Simulation summary

With r2SCAN, we obtain for ZrRuPdGa (F-43m) an energy of formation of -0.64 eV per atom. Calculations on Mg3SnSe4 (P4/mmm) with PET-OMat-S (machine-learned potential) yield an energy of formation of -0.98 eV per atom. Calculations on Al3Si2N3O4 (I-4m2) with MACE-MPA-0 (machine-learned potential) yield an energy of formation of -1.40 eV per atom. Calculations on NaCa4B3N6 (Im-3m) with LAK yield an energy of formation of -1.30 eV per atom. Calculations on TiCr2SiC4 (P3m1) with RPA@r²SCAN yield an energy of formation of 0.22 eV per atom. Calculations on Mo4ZnSiC2 (P-6m2) with PBEsol yield an energy of formation of -0.15 eV per atom. Calculations on ScGaO3 (R-3c) with WC yield an energy of formation of -2.60 eV per atom. Calculations on L21 MnCu2Al with r2SCAN yield an energy of formation of -0.24 eV per atom. With WC, we obtain for CdZn3S3Se (R3m) (remark: doubtful: it includes the strain energy of another functional's geometry) an energy of formation of -0.70 eV per atom. With rVV10, we obtain for ZnGa2GeO6 (P-3m1) an energy of formation of -1.68 eV per atom. Calculations on VNb2Pt (P42/mmc) with PBEsol yield an energy of formation of -0.37 eV per atom. With r2SCAN, we obtain for CoV (Pm-3m) an energy of formation of -0.17 eV per atom. Calculations on Y6Sb3Te2Se (C2/m) with PBEsol yield an energy of formation of -1.40 eV per atom. With PBEsol, we obtain for ordered Sr0.75Ca0.25S (Cmmm) an energy of formation of -2.20 eV per atom. With LDA, we obtain for Pt4Pd4ZnAg (C2/m) (remark: doubtful: it includes the strain energy of another functional's geometry) an energy of formation of -0.10 eV per atom. Calculations on Ga2Al3P3As2 (R3m) with r2SCAN yield an energy of formation of -0.61 eV per atom. With LDA, we obtain for Zn3Al2 (I4/mmm) (remark: doubtful: it includes the strain energy of another functional's geometry) an energy of formation of 0.03 eV per atom. With SevenNet-l3i5 (machine-learned potential), we obtain for YBO2Se (Cmc21) an energy of formation of -2.49 eV per atom. Calculations on ordered Rb2Te0.5Se0.5 (P4/mmm) with HSE06 yield an energy of formation of -1.13 eV per atom. Calculations on Pt2Ni4Al3Ge3 (I4/mmm) with HSE06 yield an energy of formation of -0.49 eV per atom. Calculations on PbB2Se4 (I422) with PBEsol yield an energy of formation of -0.23 eV per atom. With r2SCAN, we obtain for V2CuC (R3m) an energy of formation of -0.27 eV per atom. Calculations on Cd2MgZn3S2Se4 (P1) with WC yield an energy of formation of -0.76 eV per atom. Calculations on PtNi3Se6 (R3) with TM yield an energy of formation of -0.25 eV per atom. Calculations on Hf4AuZn (Cmmm) with AM05 (remark: doubtful: it includes the strain energy of another functional's geometry) yield an energy of formation of -0.31 eV per atom. Calculations on TiNb3B4 (Cm) with MS-PBEl yield an energy of formation of -0.82 eV per atom. Calculations on Sc2InAl2N5 (R-3m) with PET-OMAD-S (machine-learned potential) yield an energy of formation of -1.28 eV per atom. Calculations on ScPtPd2 (P4/mmm) with mBEEF yield an energy of formation of -1.01 eV per atom. Calculations on NbSi3C3Sn (Pm) with r2SCAN yield an energy of formation of 0.42 eV per atom. With r2SCAN, we obtain for Rb3GaP2O8 (C2/m) an energy of formation of -2.36 eV per atom. With PET-OMAD-S (machine-learned potential), we obtain for CsGaSe2 (C2/c) an energy of formation of -0.97 eV per atom. Calculations on InGa3Te3Se (P3m1) with r²SCAN+rVV10 (remark: doubtful: it includes the strain energy of another functional's geometry) yield an energy of formation of -0.47 eV per atom.